Simulation summary

Compound	Case	Method	Isotropic HFCC for ¹³C [MHz]	Axial component b of the carbon-13 hyperfine tensor (A∥ = a + 2b) [MHz]	Spin-up minus spin-down electron count in the atom's Voronoi cell [electrons]
4H-carborundum	point defect V$_{\mathrm{C}}$, 4H polytype, charge -1, spin 1/2, on the quasi-cubic site of C, about Cs symmetry, nucleus: C with 4 Si at 1.87 to 1.93 Å, 1.93 Å from the atom with the most spin, mean of 2 alike	PBEsol on HSE06 geometries	35.7	4.71	0.056